Simulation summary

Calculations on Tc on In's site in bixbyite In2O3 in Ia-3 (charge +2, spin 1, on the In site with 6 O at a mean 2.19 Å, about C2 symmetry, nucleus: In with 6 O at 2.10 to 2.32 Å, 3.87 Å from the atom with the most spin, mean of 2 alike) with r2SCAN on HSE06 geometries yield a ¹¹⁵In nuclear quadrupole coupling constant of -163 MHz and a ∫(ρ↑ − ρ↓) dV over the atom's Voronoi cell of 0.001 electrons.